Computed values

Al3Cu [No. 221]
functional: DFT-LDA
energy of formation: 0.0 eV/atom

WC-type vanadium(III) nitride
functional: PET-OMat-S (machine-learned potential)
energy of formation: -1.2 eV/atom
observed: VN (Fm-3m): formation enthalpy -217.2 kJ/mol (298 K)

Ge2HfSnO6 [No. 83]
functional: MACE-MPA-0 (machine-learned potential)
energy of formation: -1.9 eV/atom

Mo2Re2SSe7 [No. 156]
functional: DFT-LDA
energy of formation: -0.4 eV/atom

PbCdO3 [No. 155]
functional: WC
remark: doubtful: it includes the strain energy of another functional's geometry
energy of formation: -1.0 eV/atom

ReTe2 (rhenium ditelluride) [No. 205]
functional: SevenNet-0 (machine-learned potential)
remark: doubtful: it includes the strain energy of another functional's geometry
energy of formation: 0.1 eV/atom

NiPtCoRu [No. 47]
functional: rSCAN
remark: doubtful: it includes the strain energy of another functional's geometry
energy of formation: 0.0 eV/atom

Sn2Si3 [Cm]
functional: GGA-PBEsol
energy of formation: 0.1 eV/atom

ordered SnS1.25Se0.75 [No. 8]
functional: PBE+D3(BJ)
energy of formation: -0.5 eV/atom

Fe2Ag4K2O5 [No. 14]
functional: PBE+U
energy of formation: -0.9 eV/atom

CrKOF3 [No. 55]
functional: PBE+U
energy of formation: -2.6 eV/atom

Ta2LiNaSe6 [No. 146]
functional: MACE-MPA-0 (machine-learned potential)
energy of formation: -0.7 eV/atom